## magnesium oxide Mg<sub>3</sub>O<sub>2</sub> in P-3m1
a learned potential, on a structure that the potential relaxed and DFT didn't results
mean atomic volume of the structure optimised with a machine-learned potential and not with DFT: 11.48 Å3/atom
MLIP formation energy (MLIP-relaxed structure, no DFT relaxation): -2.312 eV per atom
energy relative to competing phases from a machine-learning potential, on a geometry optimized with the potential but not with DFT: 187 meV atom⁻¹

## platinum zirconium oxide Pt<sub>2</sub>ZrO<sub>6</sub> in P4<sub>2</sub>/mnm
a learned potential, on a structure that the potential relaxed and DFT didn't results
mean atomic volume of the structure optimised with a machine-learned potential and not with DFT: 11.40 Å3/atom
MLIP formation energy (MLIP-relaxed structure, no DFT relaxation): -1.601 eV per atom
energy relative to competing phases from a machine-learning potential, on a geometry optimized with the potential but not with DFT: 62 meV atom⁻¹

## zirconium niobium nitride ZrNb<sub>2</sub>N in P4/nmm
a learned potential, on a structure that the potential relaxed and DFT didn't results
mean atomic volume of the structure optimised with a machine-learned potential and not with DFT: 14.94 Å3/atom
MLIP formation energy (MLIP-relaxed structure, no DFT relaxation): -0.940 eV per atom
energy relative to competing phases from a machine-learning potential, on a geometry optimized with the potential but not with DFT: 16 meV atom⁻¹

## AgHg<sub>2</sub>GaSBr<sub>3</sub> in P-1
a learned potential, on a structure that the potential relaxed and DFT didn't results
mean atomic volume of the structure optimised with a machine-learned potential and not with DFT: 26.37 Å3/atom
MLIP formation energy (MLIP-relaxed structure, no DFT relaxation): -0.541 eV per atom
energy relative to competing phases from a machine-learning potential, on a geometry optimized with the potential but not with DFT: 63 meV atom⁻¹

## silver scandium selenide AgSc<sub>5</sub>Se<sub>8</sub> in F-43m
a learned potential, on a structure that the potential relaxed and DFT didn't results
mean atomic volume of the structure optimised with a machine-learned potential and not with DFT: 24.81 Å3/atom
MLIP formation energy (MLIP-relaxed structure, no DFT relaxation): -1.701 eV per atom
energy relative to competing phases from a machine-learning potential, on a geometry optimized with the potential but not with DFT: 58 meV atom⁻¹

## tantalum vanadium carbide Ta<sub>4</sub>V<sub>2</sub>C in Fd-3m
a learned potential, on a structure that the potential relaxed and DFT didn't results
mean atomic volume of the structure optimised with a machine-learned potential and not with DFT: 14.85 Å3/atom
MLIP formation energy (MLIP-relaxed structure, no DFT relaxation): -0.309 eV per atom
energy relative to competing phases from a machine-learning potential, on a geometry optimized with the potential but not with DFT: 43 meV atom⁻¹

## calcium titanium nitride Ca<sub>3</sub>Ti<sub>5</sub>N<sub>8</sub> in R-3m
a learned potential, on a structure that the potential relaxed and DFT didn't results
mean atomic volume of the structure optimised with a machine-learned potential and not with DFT: 10.86 Å3/atom
MLIP formation energy (MLIP-relaxed structure, no DFT relaxation): -1.472 eV per atom
energy relative to competing phases from a machine-learning potential, on a geometry optimized with the potential but not with DFT: 76 meV atom⁻¹

## lithium rhodium hydride Li<sub>2</sub>Rh<sub>2</sub>H<sub>3</sub> in Cmmm
a learned potential, on a structure that the potential relaxed and DFT didn't results
mean atomic volume of the structure optimised with a machine-learned potential and not with DFT: 8.01 Å3/atom
MLIP formation energy (MLIP-relaxed structure, no DFT relaxation): -0.235 eV per atom
energy relative to competing phases from a machine-learning potential, on a geometry optimized with the potential but not with DFT: 116 meV atom⁻¹

## nickel tantalum telluride Ni<sub>3</sub>TaTe<sub>2</sub> in Pnma
a learned potential, on a structure that the potential relaxed and DFT didn't results
mean atomic volume of the structure optimised with a machine-learned potential and not with DFT: 16.30 Å3/atom
MLIP formation energy (MLIP-relaxed structure, no DFT relaxation): -0.187 eV per atom
energy relative to competing phases from a machine-learning potential, on a geometry optimized with the potential but not with DFT: 181 meV atom⁻¹

## GaSi<sub>2</sub>As in R3m
a learned potential, on a structure that the potential relaxed and DFT didn't results
mean atomic volume of the structure optimised with a machine-learned potential and not with DFT: 21.18 Å3/atom
MLIP formation energy (MLIP-relaxed structure, no DFT relaxation): -0.173 eV per atom
energy relative to competing phases from a machine-learning potential, on a geometry optimized with the potential but not with DFT: 58 meV atom⁻¹

## tantalum rhenium nitride Ta<sub>2</sub>Re<sub>2</sub>N in R-3m
a learned potential, on a structure that the potential relaxed and DFT didn't results
mean atomic volume of the structure optimised with a machine-learned potential and not with DFT: 13.94 Å3/atom
MLIP formation energy (MLIP-relaxed structure, no DFT relaxation): -0.381 eV per atom
energy relative to competing phases from a machine-learning potential, on a geometry optimized with the potential but not with DFT: 317 meV atom⁻¹

## HgGeSb<sub>2</sub> in I-42d
a learned potential, on a structure that the potential relaxed and DFT didn't results
mean atomic volume of the structure optimised with a machine-learned potential and not with DFT: 30.25 Å3/atom
MLIP formation energy (MLIP-relaxed structure, no DFT relaxation): 0.076 eV per atom
energy relative to competing phases from a machine-learning potential, on a geometry optimized with the potential but not with DFT: 76 meV atom⁻¹

## HfGeN<sub>2</sub> in R3m
a learned potential, on a structure that the potential relaxed and DFT didn't results
mean atomic volume of the structure optimised with a machine-learned potential and not with DFT: 13.78 Å3/atom
MLIP formation energy (MLIP-relaxed structure, no DFT relaxation): -0.649 eV per atom
energy relative to competing phases from a machine-learning potential, on a geometry optimized with the potential but not with DFT: 444 meV atom⁻¹

## SOF2 in Pmn21
a learned potential, on a structure that the potential relaxed and DFT didn't results
mean atomic volume of the structure optimised with a machine-learned potential and not with DFT: 16.16 Å3/atom
MLIP formation energy (MLIP-relaxed structure, no DFT relaxation): -1.631 eV per atom
energy relative to competing phases from a machine-learning potential, on a geometry optimized with the potential but not with DFT: 6 meV atom⁻¹

## lead zirconium oxide PbZr<sub>2</sub>O<sub>2</sub> in I4/mmm
a learned potential, on a structure that the potential relaxed and DFT didn't results
mean atomic volume of the structure optimised with a machine-learned potential and not with DFT: 15.84 Å3/atom
MLIP formation energy (MLIP-relaxed structure, no DFT relaxation): -2.308 eV per atom
energy relative to competing phases from a machine-learning potential, on a geometry optimized with the potential but not with DFT: 120 meV atom⁻¹

## CaRe<sub>4</sub>SiB in Amm2
a learned potential, on a structure that the potential relaxed and DFT didn't results
mean atomic volume of the structure optimised with a machine-learned potential and not with DFT: 15.45 Å3/atom
MLIP formation energy (MLIP-relaxed structure, no DFT relaxation): -0.024 eV per atom
energy relative to competing phases from a machine-learning potential, on a geometry optimized with the potential but not with DFT: 236 meV atom⁻¹